* Pt2Ga3Ge (#224), interstitial hydrogen atom (H_i): DFT-r2SCAN binding energy of one added H atom -0.85 eV, volume that one added H atom takes up 6.6 Å³, change of the cell's net moment with one H atom added 0.00 μB